Computed values

Q: What does DD-PBE0 on HSE06 geometries give for In on Si's site next to Se on Si's site in diamond cubic Si (space group Fd-3m) (charge 0, spin 1/2, about C3v symmetry, nucleus: Si with 4 Si at 2.36 Å, 4.49 Å from the atom with the most spin, mean of 3 alike) (remark: probably depends on the cell's size; the isotropic part lacks core polarization)?
A: The isotropic ²⁹Si hyperfine coupling a is -9.97 MHz and the axial ²⁹Si hyperfine coupling b (A∥ = a + 2b) is 0.04 MHz.

Task: estimate the PBEsol on HSE06 geometries result for Irᵢ in 4H-SiC (space group P6₃mc) (4H polytype, charge +2, spin 1/2, about Cs symmetry, nucleus: Si with 4 C at 1.87 to 1.88 Å, 3.76 Å from the atom with the most spin) (remark: this charge is never the stable one; sensitive to the k-mesh; the isotropic part lacks core polarization).
Answer: isotropic ²⁹Si hyperfine coupling a -27.8 MHz and axial ²⁹Si hyperfine coupling b (A∥ = a + 2b) -1.93 MHz